Calculations on the As(W) defect (5-fold site) in triclinic La2W2O9 (1 in every 4 substituted) with r²SCAN (remark: doubtful) yield a calculated largest gap near E_F of 2.398 eV.